Computed values

PdZr2Hf [P4/mmm]; DFT-PBEsol; phonon-limited resistivity at 300 K 35 μΩ cm